DFT results

RbHgBiBr<sub>6</sub> (rubidium mercury bismuth bromide) in No. 149; GGA-PBEsol; min. optical phonon freq. at Γ (imag. as negative): 18.49 cm^-1
Zr4PtGa in I422; GGA-PBEsol; min. optical phonon freq. at Γ (imag. as negative): 73.28 cm^-1
CaPtGeSi<sub>2</sub> in No. 107; GGA-PBEsol; min. optical phonon freq. at Γ (imag. as negative): 98.75 cm^-1
VCo<sub>2</sub>NiSi<sub>5</sub> (vanadium cobalt nickel silicide) in No. 156; SevenNet-0 (machine-learned potential); min. optical phonon freq. at Γ (imag. as negative): 52.59 cm^-1